Calculated properties

| compound | space group | system | method | shear sound speed (polycrystalline) [km s⁻¹] | elastic-constant Debye temperature TD [K] |
|---|---|---|---|---|---|
| CrHfCN | P2_1/c | - | MACE-MPA-0 (machine-learned potential) | 3.538 | 539.0 |
| NbZn2 | I4/mmm | - | GGA-PBEsol | 2.853 | 385.4 |
| Fe2RhCo2NiGa2 | P-4m2 | - | r²SCAN | 3.155 | 455.5 |
| Rb2LaBiS4 | P2/m | under 1 GPa pressure | r²SCAN | 2.318 | 249.5 |